r2SCAN gives Pb3SnS4 (C2/m, No. 12) (C2/m chemical order, 46% hetero-pairs) an energy relative to the C2/m order with 42% unlike pairs of 0.229 meV/atom.